crystal & system & functional & remark & result \\
\hline
Ir36Ta54N10 (amorphous) & melt-quench model & PBEsol & not fully relaxed; a learned potential made the glass & closest N···N contact 2.37 Å; separation of the closest N–Ir pair 2.04 Å; separation of the closest N–Ta pair 1.98 Å; closest Ir···Ir contact 2.53 Å; separation of the closest Ir–Ta pair 2.43 Å; closest Ta···Ta contact 2.66 Å \\
amorphous Ru36Si54N10 & melt-quenched & PBEsol & a learned potential made the glass & closest N···N contact 2.41 Å; separation of the closest N–Ru pair 2.06 Å; separation of the closest N–Si pair 1.69 Å; closest Ru···Ru contact 2.60 Å; separation of the closest Ru–Si pair 2.23 Å; closest Si···Si contact 2.32 Å \\